Calculated properties

crystal, symmetry, functional, result
Y4ON(101) slab, P2_1/m, r2SCAN meta-GGA, WF 3.27 eV
Bi3In2O2F11, Pnma, r2SCAN+rVV10, net magnetization 0.00 Bohr magnetons per atom
CaSiS3, C2/c, r2SCAN+rVV10, G 24 GPa; Young's modulus 62 GPa
Na9Ni5Sn5O19, P1, r2SCAN+U, formation energy -1.76 eV atom⁻¹